Computed values

formula & space group & system & functional & E$_{vac}$ − E$_{VBM}$ [eV] \\
\hline
CuAlTe2 & I-42d & (110) surface, 8.5 Å film & HSE06 hybrid DFT & 5.6 \\
rhombohedral HfZrSe$_{4}$ & No. 166 & (11$\bar{2}$0) surface, 4.9 Å film & r2SCAN meta-GGA & 4.9 \\